Computed values

Crystal, Space group, System, Theory, Total energy minus that of the P3m1 configuration in which 17% of pairs are unlike [meV per atom]
MgZnO2, P3m1, P3m1 order with 50% unlike pairs, DFT-LDA, -5.163